Mg3Te4O11 in P-1 was studied in r2SCAN, where its electron mass (at 9° from [10−1]) equals 0.84 m_e, its electron mass (at 12° from b) equals 0.90 m_e and its electron mass (at 4° from [1−11]) equals 2.3 m_e. Within r2SCAN, NaLiIrF6 in P-31c is found to have an electron mass (in the ab plane) of 13 m_e and an electron mass (along c) of 34 m_e. Within r²SCAN+rVV10, Rb4Hf3S14 in C2/c is found to have an electron mass (at 15° from the normal to the bc plane) of 0.56 m_e, an electron mass (along b) of 18 m_e and an electron mass (at 15° from c) of 26 m_e. K4NaH5 in R-3m was studied in r2SCAN, where its electron mass (in the ab plane) equals 0.51 m_e and its electron mass (along c) equals 0.60 m_e. KMnHP3O10 in C2/c was studied in r²SCAN+U, where its electron mass (along c) equals 0.59 m_e and its electron mass (along b) equals 0.66 m_e. CsKEu2I6 in Amm2 was studied in r²SCAN+rVV10, where its electron mass (along a) equals 0.41 m_e, its electron mass (along b) equals 0.48 m_e and its electron mass (along c) equals 2.2 m_e. gamma-eucryptite (LiAlSiO4) in Pc was studied in r2SCAN, where its electron mass (along b) equals 0.49 m_e, its electron mass (at 2° from the normal to the ab plane) equals 0.50 m_e and its electron mass (at 2° from a) equals 0.52 m_e. Within r²SCAN+U, Ra3TiTa2O9 in P-1 is found to have an electron mass (at 8° from [111]) of 0.59 m_e, an electron mass (at 17° from b) of 0.61 m_e and an electron mass (at 22° from [11−1]) of 1.1 m_e. Within r²SCAN+U, Ac2CoSnO6 in C2/m is found to have an electron mass (along b) of 1.1 m_e, an electron mass (at 6° from the normal to the ab plane) of 1.5 m_e and an electron mass (at 6° from a) of 1.6 m_e. Within r²SCAN+rVV10, Rb3LaAc2S6 in C2/m is found to have an electron mass (at 13° from [10−1]) of 0.66 m_e and an electron mass (across that direction) of 0.62 m_e. Within r2SCAN, Gd2Hf2O7 in C2/m is found to have an electron mass (at 2° from the normal to the ab plane) of 0.55 m_e, an electron mass (along b) of 0.56 m_e and an electron mass (at 2° from a) of 0.60 m_e. TlAgCrCl6 in C2 was studied in r²SCAN+U+rVV10, where its electron mass (at 16° from [101]) equals 7.8 m_e, its electron mass (along b) equals 13 m_e and its electron mass (at 16° from [10−1]) equals 14 m_e. Within r2SCAN, Rb3Cu2MgCl9 in P-3m1 is found to have an electron mass (in the ab plane) of 0.96 m_e and an electron mass (along c) of 1.4 m_e. Within r2SCAN, K4BaV6O18 in R3c is found to have an electron mass (in the ab plane) of 19 m_e and an electron mass (along c) of 18 m_e. BaEuCu2S2F2 in P4mm was studied in r2SCAN, where its electron mass (in the ab plane) equals 0.38 m_e and its electron mass (along c) equals 3.2 m_e. C28H18N6 in P-1 was studied in r²SCAN+rVV10, where its electron mass (along a) equals 0.57 m_e, its electron mass (at 16° from the normal to the ab plane) equals 1.7 m_e and its electron mass (at 25° from the normal to the ac plane) equals 11 m_e. Ba2SrFe2O6 in I4/mmm was studied in r²SCAN+U, where its electron mass (in the ab plane) equals 1.2 m_e and its electron mass (along c) equals 1.8 m_e. Within r2SCAN, Th(AsO4)F in C2/m is found to have an electron mass (along b) of 1.2 m_e, an electron mass (normal to the ab plane) of 1.2 m_e and an electron mass (along a) of 1.9 m_e. Rb2NbSe3 in P-1 was studied in r²SCAN+rVV10, where its electron mass (at 19° from [1−1−1]) equals 1.3 m_e, its electron mass (at 21° from b) equals 3.8 m_e and its electron mass (at 18° from [1−11]) equals 5.8 m_e. Within r2SCAN, Eu3CmV4O16 in C222 is found to have an electron mass (along a) of 19 m_e. Within r²SCAN+rVV10, C14H13IN2O5 in Cc is found to have an electron mass (along c) of 7.5 m_e. double perovskite LiNd2OsO6 was studied in r2SCAN, where its electron mass (at 20° from [101]) equals 2.2 m_e, its electron mass (along b) equals 4.0 m_e and its electron mass (at 15° from [10−1]) equals 5.2 m_e. Within r²SCAN+rVV10, C6H13NO3 in P-1 is found to have an electron mass (at 2° from b) of 1.4 m_e and an electron mass (at 8° from the normal to the bc plane) of 22 m_e. HgRe2O8 in P-3 was studied in r²SCAN+rVV10, where its electron mass (in the ab plane) equals 1.8 m_e and its electron mass (along c) equals 2.6 m_e.